We ran HSEsol on CdSb₂ [Pa3̄, No. 205] (remark: doubtful: it includes the strain energy of another functional's geometry) and found that its energy relative to the I4122 structure is 219.2 meV/atom.